compound, symmetry, case, method, remark, result
Ba2Sr2N2FBr, P2/m, -, hybrid DFT (HSE06), -, calculated bandgap 2.3 eV
Rh2HfLa (110), P4/mmm, 4.6 Å film, HSEsol, -, calculated bandgap 0.0 eV
USiSe, I4/mmm, -, DFT (LDA), -, electronic density of states near the Fermi level (within about 0.4 eV) 1.786 states/eV per atom; spin polarisation near the Fermi level 48.87 %; highest spin magnetic moment among all atomic sites 1.387 Bohr magnetons
RhSrNaF6, P312, "neutral oxygen interstitial defect (O_i), 27-atom cell", hybrid DFT (HSE06), -, calculated largest spacing between adjacent energy levels near the Fermi level 1.649 eV; calculated HOMO-LUMO gap 1.649 eV; net μ_spin per cell 2 Bohr magnetons; highest spin magnetic moment among all atomic sites 0.907 Bohr magnetons
SnVS4, P2/c, "sheet, 1 layer", r2SCAN+D3(BJ), -, E_vac − E_CBM 6.1 eV
LaYCu2, Fm-3m, "Co substituting for Cu, 1 in 16", DFT (r2SCAN), -, lattice constant a 7.106 Å; average nearest-neighbor distance at the 8-coordinate dopant site 3.002 Å; change in average atomic volume -0.681 %
Sr3GeO, Imma, "As substituting for Ge, 1 in 8", r2SCAN+D3(BJ), doubtful, calculated largest spacing between adjacent energy levels near the Fermi level 0.415 eV
In2Ni2Na, P-1, -, hybrid DFT (HSE06), -, volume per atom 20 Å3/atom
Ge3Sb2Se2Te4, Cm, "neutral Se-on-Sb antisite (site 2 of 2), 33-atom cell", optB88-vdW, -, calculated HOMO-LUMO gap 0.000 eV
Hg2AgBSe4, I-4, -, PET-MAD-S 1.6 (machine-learned potential), -, elastic tensor component C44 25.09 GPa; Poisson's ratio (Voigt–Reuss–Hill average) 0.350; longitudinal acoustic velocity (polycrystalline average) 3.449 km s⁻¹; transverse sound velocity vt of the polycrystalline aggregate 1.656 km s⁻¹; θD^el 191.8 K
CdCa2O3 (10-10), P-3m1, 11.7 Å film, DFT (LDA), -, calculated bandgap 0.9 eV
TaBa5N4F2, Amm2, -, DFT (r2SCAN), -, lattice constant a 7.936 Å; cell parameter along the b axis 10.39 Å; cell parameter along the c axis 6.356 Å